First-principles data

1. OSG (SiCOH) with two methyl groups per three Si atoms (modeled as Si27C18O45H54), reaction Si-O + H2 → Si-H + H-O of one molecule with one Si-O bond, representative scissile bond of 1.64 Å, attacked Si center bearing 3 O and 1 C, departing O 2-fold coordinated by Si with a bond angle of 134°: r²SCAN+rVV10 (remark: not checked against measurements; the glass is a bond-switching model) ΔE(free molecule + empty glass → pre-reaction complex) -0.09 eV
2. F-doped silicon oxide (SiOF) with 7 at.% F (amorphous Si36F8O68 model), reaction Si-F + H2 → Si-H + HF of one molecule with one Si-F bond, local environment of one 1.58 Å bond selected for low product-state energy: target Si linked to 1 F and 3 O, outgoing F to 1 Si: r²SCAN on r²SCAN+rVV10 geometries (remark: not checked against measurements; the glass is a bond-switching model) ΔE(free molecule + empty glass → pre-reaction complex) 0.16 eV
3. hydrogenated amorphous silicon nitride (a-SiN:H, 20 at.% H, Si44N62H26 supercell), reaction Si-H + CH3OH → Si-OCH3 + H2 of one molecule with one Si-H bond, at one typical bond of length 1.47 Å, where the Si under attack is bound to H at 1.47 Å and three N at 1.69, 1.70 and 1.71 Å, and the departing H to 1 Si: rev-vdW-DF2 on r²SCAN+rVV10 geometries (remark: not checked against measurements; the glass is a bond-switching model) ΔE(free molecule + empty glass → pre-reaction complex) -0.90 eV
4. hydrogenated amorphous silicon carbonitride (a-SiCN:H, 39 at.% H, Si36N22C28H54 cell), reaction Si-H + HBr → Si-Br + H2 of one molecule with one Si-H bond, H bound to 1 Si is displaced from Si with 1 H and 3 N ligands, at a single representative 1.47 Å bond: rev-vdW-DF2 on r²SCAN+rVV10 geometries (remark: not checked against measurements; the glass is a bond-switching model) ΔE(free molecule + empty glass → pre-reaction complex) -0.54 eV
5. amorphous SiC:H dielectric whose H atomic fraction is 42% (represented by Si40C44H60), reaction Si-Si + HF → Si-F + H-Si of one molecule with one Si-Si bond, one typical site, d(Si–Si) = 2.21 Å, attacked Si coordination 1 H + 2 C + 1 Si, leaving Si coordination 3 C + 1 Si, angles to the bond at the leaving atom 88°, 100°, 115°: rev-vdW-DF2 on r²SCAN+rVV10 geometries (remark: not checked against measurements; the glass is a bond-switching model) ΔE(free molecule + empty glass → pre-reaction complex) -0.35 eV
6. Si28B24N54C8H10 model of amorphous SiBCN with 8 at.% hydrogen, reaction Si-N + H2 → Si-H + H-N of one molecule with one Si-N bond, at one 1.9 Å bond picked for a low product, with the attacked Si bonded to 3 N and 1 C, and the leaving N to 1 B and 2 Si at angles of 103° and 154° to the bond: rev-vdW-DF2 on r²SCAN+rVV10 geometries (remark: not checked against measurements; the glass is a bond-switching model; other bonds change too; this glass's gap and easiest reactions may be those of defects) ΔE(free molecule + empty glass → pre-reaction complex) 1.47 eV
7. Zr2Al2O7 in the amorphous state, reaction Zr-O + H2O → Zr-OH + H-O of one molecule with one Zr-O bond, a single typical 2.06 Å bond between the attacked Zr (bound to 8 O) and the leaving O (bound to 3 Zr, angles to the bond 111° and 121°): r²SCAN on r²SCAN+rVV10 geometries (remark: not checked against measurements; a learned potential made the glass; other bonds change too; the search is unsure in glasses with a metal) ΔE(free molecule + empty glass → pre-reaction complex) 0.95 eV
8. borophosphosilicate glass with three B and two P to 14 Si (modelled as Si28B6P4O75), reaction P-O + NH3 → P-NH2 + H-O of one molecule with one P-O bond, at one 1.57 Å bond picked as typical, with the attacked P bonded to 4 O, and the leaving O to 1 P and 1 Si at an angle of 138° to the bond: r²SCAN+rVV10 (remark: not checked against measurements; the glass is a bond-switching model; other bonds change too) ΔE(free molecule + empty glass → pre-reaction complex) -0.48 eV
9. Si40O40N18C10H14 model of amorphous SiOCN with 11 at.% hydrogen, reaction Si-O + H2 → Si-H + H-O of one molecule with one Si-O bond, for one 1.67 Å Si–O bond selected for low transition-state energy, attacked Si coordinated by 3 O and 1 C, leaving O by 2 Si, Si–O–Si angle 158°: r²SCAN on r²SCAN+rVV10 geometries (remark: not checked against measurements; the glass is a bond-switching model) ΔE(free molecule + empty glass → pre-reaction complex) -0.03 eV
10. silicon-rich hydrogenated amorphous silicon nitride (SiN:H) with 13% H (modelled as Si52N56H16), reaction Si-N + H2 → Si-H + H-N of one molecule with one Si-N bond, at one 1.79 Å bond picked as typical, with the attacked Si bonded to 1 H, 2 N and 1 Si, and the leaving N to 3 Si at angles of 108° and 115° to the bond: r²SCAN on r²SCAN+rVV10 geometries (remark: not checked against measurements; the glass is a bond-switching model) ΔE(free molecule + empty glass → pre-reaction complex) 0.69 eV
11. densified amorphous SiO2, reaction Si-O + H2O → Si-OH + H-O of one molecule with one Si-O bond, at one 1.62 Å bond picked for a low transition state, with the attacked Si bonded to 4 O, and the leaving O to 2 Si at an angle of 138° to the bond: r²SCAN+rVV10 (remark: not checked against measurements; the glass is a bond-switching model) ΔE(free molecule + empty glass → pre-reaction complex) -0.50 eV
12. Si3N4 in the amorphous state, reaction Si-N + HF → Si-F + H-N of one molecule with one Si-N bond, local geometry of one bond selected for a low transition state: length 1.66 Å, Si–N–Si angles involving it 113° and 121°, 4 N nearest neighbours at the attacked Si, 3 Si at the leaving N: r²SCAN+rVV10 (remark: not checked against measurements; a learned potential made the glass) ΔE(free molecule + empty glass → pre-reaction complex) -0.64 eV